Simulation summary

[PBE0@PBE] gallium antimonide, (110) surface, 17.1 Å film: calculated smallest direct gap = 1.937 eV; vs measured: bulk GaSb (zincblende, F-43m): band gap 0.67 eV (300 K)
[DFT (r2SCAN)] rocksalt cesium iodide, (001) surface, 3.8 Å film: calculated smallest direct gap = 4.613 eV; vs measured: bulk CsI (Pm-3m): band gap 6.0 eV
[DFT (r2SCAN)] sodium orthovanadate (I-42m, no. 121), (100) surface, 12.5 Å film: calculated smallest direct gap = 2.975 eV
[DFT-LDA] AlIn2P2As (P3m1, no. 156), (11-20) surface, 8.2 Å film: calculated smallest direct gap = 1.359 eV